LaTaO4 (space group No. 115); LAK; orientationally averaged effective hole mass (harmonic average): 4.343 m_e
ordered Ba0.5Sr0.5ZrO3 (space group No. 225), -2.4% biaxial strain parallel to (001); GLLB-SC (remark: doubtful); orientationally averaged effective hole mass (harmonic average): 1.842 m_e
YLuO3 (space group No. 164), at the lattice parameters of LaLuO3; mBJ; orientationally averaged effective hole mass (harmonic average): 1.335 m_e
Li5TaO5 (space group No. 12), +0.8% uniaxial strain parallel to [100]; rSCAN (remark: doubtful); orientationally averaged effective hole mass (harmonic average): 1.835 m_e
CdZn5S3Se3 (space group No. 8), -1% biaxial strain parallel to (001); DFT (PBEsol); orientationally averaged effective hole mass (harmonic average): 0.323 m_e; strain energy per atom: 1.543 meV/atom; half-trace of the in-plane stress tensor (compression negative): -1.023 GPa
YSc2InN4 (space group No. 10); DFT (PBE); orientationally averaged effective hole mass (harmonic average): 0.424 m_e
Cu3TaAs2I2 (space group No. 35), -1.5% biaxial strain parallel to (010); DFT (PBEsol); orientationally averaged effective hole mass (harmonic average): 0.410 m_e; strain energy per atom: 2.957 meV/atom; half-trace of the in-plane stress tensor (compression negative): -1.293 GPa
Zn4SiGe3N8 (space group P1), +2.4% uniaxial strain along [010], other dimensions held; DFT (PBE); orientationally averaged effective hole mass (harmonic average): 1.262 m_e; strain energy per atom: 4.876 meV/atom; uniaxial tensile stress (negative in compression): 5.337 GPa
ordered Ga0.2Al0.8Sb (space group No. 8), +1.2% biaxial strain parallel to (100); DFT-LDA; orientationally averaged effective hole mass (harmonic average): 0.108 m_e
Na2H6SnSe6, 2D form; PBEsol+D3(BJ); orientationally averaged effective hole mass (harmonic average): 1.608 m_e
Y2InN3 (space group No. 12); rev-vdW-DF2; orientationally averaged effective hole mass (harmonic average): 0.830 m_e
matlockite-type BaFI (space group P4/nmm), -0.8% uniaxial strain along [100]; DFT (PBEsol); orientationally averaged effective hole mass (harmonic average): 0.850 m_e; strain energy per atom: 0.239 meV/atom; uniaxial tensile stress (negative in compression): -0.320 GPa
Sb2FeGaO6 (space group No. 146), -3% biaxial strain parallel to (0001); WC (remark: doubtful: the k-points may have missed a band edge, or a crossing of bands); orientationally averaged effective hole mass (harmonic average): 1.882 m_e
YLaAl2O6 (space group No. 164), at the lattice parameters of YLuAl2O6; r2SCAN meta-GGA; orientationally averaged effective hole mass (harmonic average): 1.698 m_e
beta-NaS (space group No. 194), +3% biaxial strain parallel to (11-20); PBE+D3 (remark: doubtful); orientationally averaged effective hole mass (harmonic average): 0.925 m_e
Li3SbO4 (space group No. 139); DFT (PBE); orientationally averaged effective hole mass (harmonic average): 1.354 m_e